First-principles data

DFT-r2SCAN predicts that substitutional As on the N site (As_N) (site 3 of 4) in trigonal ordered Ga0.75Al0.25N (P3m1, trigonal) (sublattice concentration 1/16) (remark: doubtful: it includes the strain energy of another functional's geometry) has a substitutional energy of 3.67 eV. DFT-HSE06 predicts that substitutional As on the S site (As_S) in trigonal ordered AlSe0.75S0.25 (P3m1, trigonal) (with 25% arsenic) has a calculated largest energy gap near the Fermi level of 0.944 eV, a calculated gap between the highest occupied and lowest unoccupied levels of 0.047 eV and a largest on-site spin moment of 0.230 Bohr magnetons. DFT (LDA) predicts that the (0 0 1) surface of tetragonal Sr2AgO4 (I4/mmm, tetragonal) (6.2 Å thick film) (remark: doubtful) has a near-Fermi-level density of states (DOS, window half-width ≈ 0.2 eV) of 0.198 states/eV per atom. TPSS gives Hf4Ta3NbRe4 (P2/m) (remark: doubtful: it includes the strain energy of another functional's geometry) a formation energy from the elements of -0.31 eV/atom. DFT-r2SCAN predicts that W substituting for Mo (site 1 of 2) in MoN (P63/mmc) (6.25% W) has a near-Fermi-level density of states (DOS, window half-width ≈ 0.4 eV) of 0.398 states/eV per atom. PW91 gives the (001) surface of Ni3Sn2 (Pnma) (12.3 Å film) a near-Fermi-level density of states (DOS, window half-width ≈ 0.2 eV) of 0.676 states/eV per atom. PET-OMAD-S (machine-learned potential) gives substitutional As on the Si site (As_Si) (site 1 of 8) in monoclinic Ti7PtSi8 (Pm, monoclinic) (sublattice concentration 1/16) a substitutional energy of 0.49 eV. DFT-PBE predicts that a neutral Cl monovacancy (V_Cl) (5-fold site) in Suzuki-type Li6MgCl8 (30-atom supercell, referenced to the pure elements) (remark: doubtful: it includes the strain energy of another functional's geometry) has an E_form of 4.35 eV.